First-principles data

| Crystal | System | Method | Remark | Result |
|---|---|---|---|---|
| bare ruthenium(0001) | reaction Ru(chd)(CO)3 → Ru(chd)(CO)3* (between the inhibitors; Ru(chd)(CO)3 = tricarbonyl(1,3-cyclohexadiene)ruthenium) at a full inhibitor layer of bis(dimethylamino)dimethylsilane (bound by SiMe2(NMe2)2 → SiC6H17N2* + ½ H2; 1.9 per nm²), 10 Pa gas pressure, 1.57 nm² cell | transition-state theory on r2SCAN+rVV10 | not checked against measurements; from a constrained structure, not a true saddle; the inhibitors move aside, over an unknown barrier; the top may be a constrained point on the way into the layer; with estimated vibrations | log10(A / s⁻¹) for the reaction from the adsorbed state at 250 °C 12.1; common logarithm of the forward reaction rate coefficient (per second, from the adsorbed state) at 250 °C 2.5 |
| methylated amorphous SiO2 (a model of SiOCH), with 2.8 Si-CH3 and 1.4 OH per nm² | reaction O-[C3H9Si]* + Ru(EtCp)(dmpd) → O-Ru(EtCp)* + [C3H9Si]dmpd (Ru(EtCp)(dmpd) = (2,4-dimethylpentadienyl)(ethylcyclopentadienyl)ruthenium) at a full inhibitor layer of (dimethylamino)trimethylsilane (bound by SiMe3(NMe2) + H* → SiC3H9* + C2H7N; 0.7 per nm²), 1.45 nm² cell, gas at 10 Pa | transition-state theory on r2SCAN+rVV10 | not checked against measurements; one patch of a glass that a learned potential made; the slab may have a lower form; with estimated vibrations | log10(A / s⁻¹) for the reaction from the adsorbed state at 250 °C 13.7; common logarithm of the forward reaction rate coefficient (per second, from the adsorbed state) at 250 °C -17.0 |
| bare W(110) | reaction Hf(NMe2)4 → Hf(NMe2)3* + NMe2* (Hf(NMe2)4 = tetrakis(dimethylamido)hafnium) at a full inhibitor layer of trimethoxy(propyl)silane (bound by Si(nPr)(OMe)3 → SiC5H13O2* + CH2O* + ½ H2; 2.0 per nm²), 1.48 nm² cell, gas at 10 Pa | transition-state theory on r2SCAN+rVV10 | not checked against measurements; the inhibitors move aside, over an unknown barrier; with estimated vibrations | log10(A / s⁻¹) for the reaction from the adsorbed state at 250 °C 8.2; common logarithm of the forward reaction rate coefficient (per second, from the adsorbed state) at 250 °C -7.4 |
| amorphous Si$_{3}$N$_{4}$ film surface with NH$_{2}$ and NH site densities of 4.3 and 4.3 nm⁻², respectively | reaction Ru(tmm)(CO)3 → Ru(tmm)(CO)2* + CO (Ru(tmm)(CO)3 = tricarbonyl(trimethylenemethane)ruthenium) at a full inhibitor layer of benzoic acid (bound by PhCOOH + NH2* → C7H5O2* + NH3; 4.3 per nm²), 10 Pa gas pressure, 1.16 nm² cell | transition-state theory on r2SCAN+rVV10 | not checked against measurements; from a constrained structure, not a true saddle; its edge-sharing tetrahedra may be unusually reactive; one patch of a glass that a learned potential made; the slab has a lower form; with estimated vibrations | log10(A / s⁻¹) for the reaction from the adsorbed state at 250 °C 13.5; common logarithm of the forward reaction rate coefficient (per second, from the adsorbed state) at 250 °C -35.0 |
| bare molybdenum(110) | reaction MoCl5 → MoCl4* + Cl* at a full inhibitor layer of methanesulfonic acid (bound by MeSO3H → CH3SO3* + ½ H2; 5.9 per nm²), 10 Pa gas pressure, 1.54 nm² cell | transition-state theory on r2SCAN+rVV10 | not checked against measurements; each molecule is taken to wait as the bound ion; the adsorbed precursor is ionized, so this holds only at about one per cell; the inhibitors move aside, over an unknown barrier; with estimated vibrations | log10(A / s⁻¹) for the reaction from the adsorbed state at 400 °C 12.0; common logarithm of the forward reaction rate coefficient (per second, from the adsorbed state) at 400 °C -9.3 |